Formula; Symmetry; Method; Color coordinate L*; Color coordinate a*; b*; Chroma C*
Y3Ni2In3; P-62m; r2SCAN; 78; 0.00; 5; 5
SrNiAs; I41md; r2SCAN; 73; 2; 14; 14
YRhPd₄ intermetallic; Cmmm, #65; r2SCAN; 82; 1; 1; 2
Sc3Zn2Si3; Cmcm; r2SCAN; 76; -3; 1; 3